## gallium zinc oxide (amorphous, 1 Ga per 5 Zn), Zn atom (bonded to 4 O; to 5 O without the defect; 3.11 Å from the defect) at interstitial H (charge +1; as a hydroxyl; nearest metals Zn at 2.3 Å, Zn at 2.3 Å, Zn at 2.4 Å, Zn at 2.6 Å and Zn at 2.9 Å)
r²SCAN results
remark: such values missed their lab check; a learned potential made the glass; the sign means little, as η is near 1
C_Q(⁶⁷Zn): 9.2 MHz
EFG asymmetry parameter η: 0.91

## indium zinc oxide (amorphous, 1 In per 2 Zn), Zn atom (bonded to 4 O at 1.99 to 2.04 Å), sample 3, generated by quenching, no defect introduced
HSE06 on r²SCAN geometries results
remark: such values missed their lab check; a learned potential made the glass
C_Q(⁶⁷Zn): -19.1 MHz

## indium zinc oxide (amorphous, 1 In per 5 Zn), Zn atom (bonded to 4 O; 3.45 Å from the defect) at an O vacancy holding one H (charge +1; as H on metal; the missing O was bonded to 1 In and 3 Zn; nearest metals Zn at 2.0 Å, Zn at 2.2 Å, In at 2.6 Å, Zn at 2.7 Å and Zn at 3.2 Å)
HSE06 on r²SCAN geometries results
remark: such values missed their lab check; a learned potential made the glass
C_Q(⁶⁷Zn): 11.3 MHz

## indium zinc oxide (amorphous, 1 In per 3 Zn), Zn atom (bonded to 4 O at 1.91 to 2.04 Å), sample 6, generated by quenching, no defect introduced
HSE06 on r²SCAN geometries results
remark: such values missed their lab check; a learned potential made the glass
C_Q(⁶⁷Zn): -10.5 MHz

## gallium zinc oxide (amorphous, 1 Ga per 2 Zn), Zn atom (bonded to 5 O; 3.54 Å from the defect) at interstitial H (charge -1; as H on metal; nearest metals Zn at 1.6 Å, Zn at 1.7 Å, Zn at 2.3 Å, Zn at 2.5 Å and Ga at 2.9 Å)
r²SCAN results
remark: such values missed their lab check; a learned potential made the glass; usually not the lowest form at this charge
C_Q(⁶⁷Zn): -21.4 MHz
EFG asymmetry parameter η: 0.47